Computed values

[r2SCAN on HSE06 geometries] corundum (aluminium oxide), defect pair of a vacancy on the Al sublattice and Al-site Ge, charge +1, spin 3/2, about C3 symmetry, nucleus: Al with 6 O at 1.84 to 1.99 Å, 1.87 Å from the atom with the most spin, mean of 3 alike (remark: a state with opposed spins is lower; the ground state is unsure; the isotropic part lacks core polarization): isotropic ²⁷Al hyperfine coupling a = -6.56 MHz, axial ²⁷Al hyperfine coupling b (A∥ = a + 2b) = 0.36 MHz